1. Hf2GeSn in R3m: PET-OMat-S (machine-learned potential) GH 18.82 GPa, Hill-averaged Young's modulus 52.54 GPa, c11 90.09 GPa, c12 72.85 GPa, c13 78.19 GPa, c33 146.4 GPa